Within r²SCAN, the neutral B self-interstitial in tetragonal Al₂FeB₂ [#127] (periodic cell with 40 atoms) is found to have a density of states N(E) averaged over approximately E_F ± 0.4 eV of 0.220 states/eV per atom, a near-E_F spin polarization of 7.28 %, a total magnetization of the cell of 4.128 μ_B and a largest on-site spin moment of 0.908 μ_B.